orthorhombic Ca2LaIr in No. 62, (021) surface; r²SCAN+rVV10; surface energy σ: 0.8 J/m2
orthorhombic Co2CuGe2 in No. 51, (010) surface; DFT-r2SCAN; surface energy σ: 1.5 J/m2
In2S3 in R-3m, (0001) surface; r²SCAN+rVV10; surface energy σ: 0.1 J/m2
orthorhombic Hf5ZnSnSb2 in No. 63, (110) surface; DFT-r2SCAN; surface energy σ: 1.4 J/m2